Simulation summary

Formula, Symmetry, Functional, Result
CrN, P63mc, MACE-MPA-0 (machine-learned potential), energy relative to the P63/mmc structure -26.75 meV/atom
tetragonal TiZnNa₂Te₄, I4̄, PET-OMat-S (machine-learned potential), volume 36.1 Å³/atom